First-principles data

PBEsol on HSE06 geometries run on monoclinic zirconium dioxide (P2₁/c), C–F defect pair (CO–FO), charge 0, spin 1/2, on the O site with 4 Zr at a mean 2.21 Å and the O site with 3 Zr at a mean 2.09 Å, about C1 symmetry, nucleus: Zr with 6 O at 2.08 to 2.26 Å and 1 C at 2.27 Å, 2.27 Å from the atom with the most spin (remark: this charge is never the stable one) finished: quadrupolar coupling constant of ⁹¹Zr = -21.9 MHz, site spin magnetisation (Voronoi-cell integration) = 0.029 electrons